First-principles data

vapor-phase ligand metathesis of SiF<sub>4</sub> with SiH<sub>2</sub>Cl<sub>2</sub> giving SiClF<sub>3</sub> and SiH<sub>2</sub>ClF by ωB97X-D3(BJ) -> reacting Si-F bond length in reactant 1 1.57 Å, Si–F Mayer bond order in the first reactant (reacting bond) 1.20, atomic charge of Si in the first reactant from Hirshfeld population analysis 0.69 e, internuclear distance of the reacting Si–Cl bond in the second reactant 2.04 Å, Mayer bond order (MBO) of the reactive Si–Cl bond in the second reactant 1.18, q<sub>Hirshfeld</sub>(Si) in reactant 2 0.35 e
amorphous oxide of In and Zn in the atomic ratio 1:2, Zn atom (bonded to 4 O at 1.88 to 2.07 Å), defect-free, quenched sample 2 by r2SCAN with semicore states (remark: such values missed their lab check; a learned potential made the glass) -> ⁶⁷Zn NMR quadrupolar coupling parameter C_Q -32.9 MHz